DFT results

When the reaction N-H* + SiH2(NEt2)2 → N-SiH2(NEt2)* + HNEt2 (first ligand exchange) on Si(100)-(2×1) with one Si–NH2 and one Si–H on every dimer (same-side NH2 ordering along the row) (simulation box cross-sectional area: 1.18 nm2) is calculated with r2SCAN+rVV10 (remark: crowded by its periodic images; so low a frequency is only rough), the lower bound on the imaginary frequency of the transition state is 83 cm^-1.
When the etch step (*O)3Si(OH) + HF(g) + NH3(g) → (*O)3SiF + H2O(g) + NH3(g) (HF replacing OH, with NH3 as the proton's relay) on α-quartz SiO2(10-10) with 7.6 vicinal silanols per nm² (1.31 nm² cell) is calculated with r2SCAN+rVV10 (remark: the saddle covers only a later part of the step), the lower bound on the imaginary frequency of the transition state is 263 cm^-1.